single Hf atom on freestanding graphene with a V3 defect was studied in HSE06+rVV10 on r²SCAN+rVV10 geometries (remark: not checked against measurements; leaving the opening costs more; this method shows no barrier at that structure), where its through-plane migration barrier across the sheet from the landing site equals -0.01 eV.
Zr/1H-TaS2 free-standing monolayer with one S2 double vacancy, both S atoms of a column removed (one Zr atom) was studied in RPBE on rev-vdW-DF2 geometries (remark: not checked against measurements), where its through-plane migration barrier across the sheet from the landing site equals 2.67 eV.
Within RPBE on r²SCAN+rVV10 geometries, one Zn atom on free-standing monolayer 1H-WSe2 with two neighbouring empty Se columns (remark: not checked against measurements) is found to have a through-plane migration barrier across the sheet from the landing site of 1.27 eV.
Hf/1H-MoSe2 free-standing monolayer with one Se2 double vacancy, both Se atoms of a column removed (one Hf atom) was studied in HSE06+rVV10 on r²SCAN+rVV10 geometries (remark: not checked against measurements; leaving the opening costs more), where its through-plane migration barrier across the sheet from the landing site equals 1.95 eV.
Within RPBE on r²SCAN+rVV10 geometries, one copper atom on free-standing graphene with a six-atom hole (one ring) whose 6 rim atoms each carry one fluorine atom (remark: not checked against measurements; a trap on the path costs more to leave) is found to have a through-plane migration barrier across the sheet from the landing site of 1.20 eV.
Within r²SCAN+rVV10, one platinum atom on free-standing monolayer 1H-WSe2 with a vacancy of one tungsten and three of its selenium neighbours (cut from the upper face) (remark: not checked against measurements; the atom falls into the opening, which then holds it; a hop in from further out wasn't calculated; leaving the opening costs more) is found to have an activation energy for passing through the sheet from above, starting from the landing site of 0.00 eV and a penetration barrier from below, relative to the landing site of 0.00 eV.
one Ni atom on free-standing monolayer 1H-MoSe2 with two Se vacancies, one in each face and as close as they can be was studied in rev-vdW-DF2 on r²SCAN+rVV10 geometries (remark: not checked against measurements; the top is a crossing of two electronic states), where its through-plane migration barrier across the sheet from the landing site equals 1.38 eV.
Within r²SCAN+rVV10, one Ca atom on free-standing pristine monolayer 1T-TiS2 (remark: not checked against measurements) is found to have a through-plane migration barrier across the sheet from the landing site of 4.52 eV.
one Ni atom on free-standing pristine monolayer GaSe was studied in HSE06+rVV10 on r²SCAN+rVV10 geometries (remark: not checked against measurements; a trap on the path costs more to leave), where its through-plane migration barrier across the sheet from the landing site equals 0.64 eV.
1T-PtS2 monolayer, free-standing, with adjacent upper-face and lower-face S vacancies at minimum separation and one Mn atom was studied in RPBE on r²SCAN+rVV10 geometries (remark: not checked against measurements; the empty opening is metastable; a trap on the path costs more to leave; leaving the opening costs more), where its through-plane migration barrier across the sheet from the landing site equals 0.94 eV.
Within r²SCAN+rVV10, isolated Y atom on suspended pristine single-layer h-BN (remark: not checked against measurements) is found to have a through-plane migration barrier across the sheet from the landing site of 6.10 eV.
Within r²SCAN+rVV10, single W atom on suspended single-layer 1H-WSe2 with one V_Se in the top face (remark: not checked against measurements; from below, a trap on the path costs more to leave; assumes that the spin changes freely) is found to have an activation energy for passing through the sheet from above, starting from the landing site of 3.88 eV and a penetration barrier from below, relative to the landing site of 0.44 eV.
one Sc atom on defect-free freestanding single-layer 1H-MoTe2 was studied in rev-vdW-DF2 on r²SCAN+rVV10 geometries (remark: not checked against measurements; a trap on the path costs more to leave; assumes that the spin changes freely), where its through-plane migration barrier across the sheet from the landing site equals 0.68 eV.
Within rev-vdW-DF2 on r²SCAN+rVV10 geometries, one Co atom on suspended graphene with a C mono-vacancy under 2% tensile biaxial strain (remark: not checked against measurements; leaving the opening costs more) is found to have a through-plane migration barrier across the sheet from the landing site of 1.93 eV.
Within r²SCAN+rVV10, one Pt atom on free-standing monolayer 1H-MoS2 with one S vacancy in the upper face, at 6% biaxial tension (remark: not checked against measurements) is found to have an activation energy for passing through the sheet from above, starting from the landing site of 1.97 eV and a penetration barrier from below, relative to the landing site of 0.36 eV.
Within rev-vdW-DF2 on r²SCAN+rVV10 geometries, single Mg atom on suspended single-layer 1H-WSe2 with one V_Se in the top face (remark: not checked against measurements; the top is a crossing of two electronic states) is found to have an activation energy for passing through the sheet from above, starting from the landing site of 4.49 eV and a penetration barrier from below, relative to the landing site of 3.61 eV.